Calculated properties

Within HSE06, the (100) surface of GaAl4As4Sb (I-4m2) (4.1 Å film) is found to have a valence band maximum below the vacuum level of 5.5 eV.
Within r2SCAN, monoclinic Ta2Nb4CN5(100) surface (#12) (16.9 Å film) is found to have a near-Fermi-level density of states (DOS, window half-width ≈ 0.2 eV) of 0.317 states/eV per atom.
Within PBEsol+D3(BJ)-ATM, the (100) surface of Au8Sn (I4/mmm) (8.8 Å film) is found to have a theoretical VBM–CBM gap of 0.0 eV.
Within PBEsol, the (010) surface of HoH2O2Cl (P21/m) (5.4 Å film) is found to have an electron affinity of 5.5 eV.